Simulation summary

fluorinated monoclinic HfO2(-111), with 18.3 F per nm², surface Hf atom (bonded to 3 O and 4 F, and to O of the adsorbate; 2.1 Å below the adsorbate-free surface's top heavy atom) beside intact adsorbed H2O, coverage 0.76 per nm² / r²SCAN ΔSCF on r²SCAN+rVV10 geometries (remark: its lab check passed, but had no case like this; the surface is metastable, as it has a lower form; a bond of the surface opens; less sure for a transition metal in a compound) / Hf 4f7/2 binding energy shift relative to the substrate peak: 1.09 eV / Hf 4f7/2 BE shift from the substrate line (initial-state part only): 0.78 eV / Hf 4f7/2 XPS shift due to final-state effects, measured from the substrate's own peak: 0.31 eV